orthorhombic Co2Ir3Al4 intermetallic (Pmmm, #47), moments aligned ↑↑↓; DFT-PBEsol; largest single-site spin moment (m_max) 1.774 Bohr magnetons; D(E) averaged from about 0.4 eV below to about 0.4 eV above E_F 0.768 states/eV per atom; spin polarization ratio near the Fermi energy -17.56 %
cubic Ba2FeTaO6 (barium iron tantalate) (Fm-3m, #225), 120° magnetic spiral; DFT-PBEsol; largest single-site spin moment (m_max) 3.968 Bohr magnetons; energy difference E − E(ferromagnetic start) -25.10 meV per Fe atom